Tl$_2$SrFe$_3$F$_{12}$ in C2/m, monoclinic
functional: r²SCAN+U
magnetisation: 0.17 T